Simulation summary

formula & space group & case & functional & remark & result \\
\hline
B20 iron monosilicide & - & Cd substituting for Fe (CdFe), site fraction 1/32 & r2SCAN+rVV10 & - & substitutional energy 3.6 eV \\
Rb2LiIrH6 & P-3m1 & - & PET-OMat-S+D3(BJ) (machine-learned potential) & - & elastic constant C11 36.85 GPa; elastic constant C12 9.95 GPa; elastic constant C13 -8.29 GPa; elastic constant C33 50.66 GPa; elastic constant C44 -0.53 GPa \\
Ba2HfTe4 & P2_1/m & - & HSE06 & - & calculated maximum bandgap in the neighbourhood of the Fermi energy 2.193 eV; calculated HOMO-LUMO energy gap ΔEHL 2.193 eV \\
Au4InSi (100) surface & P-1 & d_slab = 4.5 Å & PBEsol & - & surface formation energy 0.8 J/m² \\
Sc2Co3Pt & R-3m & - & HSE06 & - & density of states within about 0.4 eV of the Fermi energy 0.380 states/eV per atom; spin polarization around the Fermi energy -35.71 %; highest spin magnetic moment among all atomic sites 1.887 Bohr magnetons \\
Ni2SnTe2 & P6_3/mmc & sheet, 2 ML & HSE06+D3(BJ) & - & work function 5.2 eV \\
AlAsSiS & - & In substituting for Al in a sheet, 1 in 12 & r2SCAN+D3(BJ)-ATM & doubtful & IP 6.0 eV \\
Nb3VO10 & P1 & - & r2SCAN & - & cell volume per atom 13 Å³ per atom \\
Y3Ag3Ga8 & C2/m & Ti substituting for Y (TiY) (17-fold site), site fraction 1/6 & PBEsol & - & substitutional energy 2.0 eV \\
BaScCuTe3 & Cmcm & Na substituting for Ba (NaBa), site fraction 1/6 & WC & doubtful: it includes the strain energy of another functional's geometry & substitutional energy 2.3 eV \\
ScHfIrPd (110) surface & F-43m & d_slab = 6.9 Å & vdW-DF-C09 & - & work function 3.6 eV \\
ordered Cd0.5Hg0.5O (11-20) surface & R-3m & d_slab = 5.2 Å & r2SCAN & - & IP 5.5 eV \\